Calculated properties

scandium platinum phosphide (Sc2PtP) (Amm2) was studied in DFT-r2SCAN, where its mean interband ε2 from 800 to 2500 nm equals 16.
Within r2SCAN+rVV10, Ag4Ba2GeSb3 (P-4m2) is found to have a mean interband ε2 from 800 to 2500 nm of 21.
Within DFT-r2SCAN, lanthanum titanium rhodium silicide (La2TiRh4Si3) (P-4m2) is found to have a mean interband ε2 from 800 to 2500 nm of 34.
Within DFT-r2SCAN, intermetallic MgPd15Cu4 (P4/mmm) is found to have a mean interband ε2 from 800 to 2500 nm of 38.
intermetallic Pd5AuBi2 (Pmma) was studied in DFT-r2SCAN, where its mean interband ε2 from 800 to 2500 nm equals 36.
palladium zinc selenide (Pd5ZnSe) (P4/mmm) was studied in DFT-r2SCAN, where its mean interband ε2 from 800 to 2500 nm equals 49.
intermetallic BaRh2Zn2 (I4/mmm) was studied in DFT-r2SCAN, where its mean interband ε2 from 800 to 2500 nm equals 25.
Within DFT-r2SCAN, intermetallic Ba2CuGa3Al4 (P-4m2) is found to have a mean interband ε2 from 800 to 2500 nm of 30.
intermetallic Pd5Cd (Cmmm) was studied in DFT-r2SCAN, where its mean interband ε2 from 800 to 2500 nm equals 48.
Within DFT-r2SCAN, intermetallic Mg2Co3Sn (R-3m) is found to have a mean interband ε2 from 800 to 2500 nm of 37.
lanthanum gallium nitride (La7Ga3N2) (Cmmm) was studied in DFT-r2SCAN, where its mean interband ε2 from 800 to 2500 nm equals 34.
nickel manganese iridium oxide (Ni2MnIrO8) (Cmmm) was studied in r2SCAN+U, where its mean interband ε2 from 800 to 2500 nm equals 15.
Ba2MgAu (P4/mmm) was studied in DFT-r2SCAN, where its mean interband ε2 from 800 to 2500 nm equals 17.
Within DFT-r2SCAN, lanthanum iridium palladium boride (La2Ir3Pd2B4) (Fmmm) is found to have a mean interband ε2 from 800 to 2500 nm of 26.
Zr2TaAl (P4/mmm) was studied in DFT-r2SCAN, where its mean interband ε2 from 800 to 2500 nm equals 28.
Sc4Rh2Pt (R-3m) was studied in DFT-r2SCAN, where its mean interband ε2 from 800 to 2500 nm equals 28.